First-principles data

Compound & Symmetry & System & Method & Remark & Result \\
\hline
hexagonal Mg$_3$Ru$_2$PtSn$_3$ & No. 189 & - & r2SCAN & - & formation enthalpy -0.31 eV per atom \\
orthorhombic HfTi$_2$Sb(001) & No. 63 & 7.8 Å slab & HSE06 & - & DOS within ~0.2 eV of E$_F$ 0.803 states/eV per atom \\
tetragonal Nb$_2$Co(101) & No. 140 & 3.8 Å slab & HISS+SOC & - & work function Φ 4.05 eV \\
orthorhombic V$_2$AuS$_4$ & No. 44 & - & PBEsol & - & DOS within ~0.4 eV of E$_F$ 0.593 states/eV per atom \\
CuGa3Al2O8 & Imm2 & - & HSE06 & doubtful & calculated width of the largest electronic gap close to E$_F$ 1.152 eV \\
monoclinic Mn$_2$VS$_4$(001) & No. 12 & 10.4 Å slab & HSE06 & - & magnetization M 1.57 μB/atom \\
tetragonal Sc$_2$RuZn$_2$(101) & No. 139 & 6.3 Å slab & HSE06 & - & calculated band gap E$_g$ 0.00 eV \\
FeB-type TiSi(110) & - & 4.7 Å slab & PBEsol & - & γ$_{surf}$ 2.05 J/m^2 \\